Simulation summary

We ran r2SCAN+U+rVV10 shifted to the HSE06 gap on KCaVCl6 (space group P-31c) and found that its optical absorption edge at 1 μm⁻¹ (direct transitions only) is 3.14 eV, its calculated absorption onset energy minus bandgap is 0.12 eV, its optical absorption edge at 10 μm⁻¹ (direct transitions only) is 4.79 eV, its direct contribution to the absorption coefficient at 589 nm is 0.00 per μm and its limiting efficiency of a 0.5-micrometre-thick solar cell based on the direct absorption spectrum is 0.9 %. We ran r2SCAN shifted to the HSE06 gap on lead-tin yellow type I (Pb₂SnO₄) (space group P4₂/mbc, #135) and found that its optical absorption edge at 1 μm⁻¹ (direct transitions only) is 3.33 eV, its calculated absorption onset energy minus bandgap is 0.10 eV, its optical absorption edge at 10 μm⁻¹ (direct transitions only) is 3.68 eV, its direct contribution to the absorption coefficient at 589 nm is 0.00 per μm and its limiting efficiency of a 0.5-micrometre-thick solar cell based on the direct absorption spectrum is 2.0 %. When Na2MnCr2O6 (space group C2/m) is calculated with r2SCAN+U shifted to the HSE06 gap, the optical absorption edge at 1 μm⁻¹ (direct transitions only) is 3.43 eV, the calculated absorption onset energy minus bandgap is 0.12 eV, the optical absorption edge at 10 μm⁻¹ (direct transitions only) is 3.56 eV, the direct contribution to the absorption coefficient at 589 nm is 0.00 per μm and the limiting efficiency of a 0.5-micrometre-thick solar cell based on the direct absorption spectrum is 1.5 %. When CsLi₂NbS₄ (space group I4̄2m, #121) is calculated with r2SCAN+rVV10 shifted to the HSE06 gap, the optical absorption edge at 1 μm⁻¹ (direct transitions only) is 3.09 eV, the calculated absorption onset energy minus bandgap is 0.10 eV, the optical absorption edge at 10 μm⁻¹ (direct transitions only) is 3.37 eV, the direct contribution to the absorption coefficient at 589 nm is 0.00 per μm and the limiting efficiency of a 0.5-micrometre-thick solar cell based on the direct absorption spectrum is 3.5 %.